DFT results

| compound | symmetry | functional | remark | energy of mixing from HgAlSBr and HgAlSI in the P3m1 structure [meV/atom] |
|---|---|---|---|---|
| Al3Hg3S3IBr2 | #157 | SOGGA | doubtful: the cell and its end members may not have kept one structure | -13.40 |